When Ti2O (Cmcm) is calculated with r²SCAN, the reflectance at a wavelength of 450 nm is 53 %, the reflectance at a wavelength of 550 nm is 53 %, the reflectance at a wavelength of 633 nm is 55 % and the reflectance at a wavelength of 650 nm is 55 %.

We ran r²SCAN on Pd3PtIn2 (Cmmm) and found that its reflectance at a wavelength of 450 nm is 54 %, its reflectance at a wavelength of 550 nm is 57 %, its reflectance at a wavelength of 633 nm is 61 % and its reflectance at a wavelength of 650 nm is 61 %.

When Ca2Y3Se6 (C2/m) is calculated with r²SCAN+rVV10, the closest Y–Se contact distance is 2.86 Å and the closest Ca–Se contact distance is 2.92 Å.

When Tl2In2CrCl6 (C2/m) is calculated with r²SCAN+U+rVV10, the volume per atom is 30.2 Å³ per atom.